Simulation summary

[PET-MAD-S 1.6 (machine-learned potential)] Ge3Sn2SiN8 [#6]: compression modulus = 169 GPa
[PBE+D3(BJ)] Ga2TeSe [P-3m1], sheet, 2 layers: mean nearest-neighbour (NN) spacing = 2.518 Å, out-of-plane distance between the outermost atoms = 13.17 Å, average spacing between neighboring layers = 8.372 Å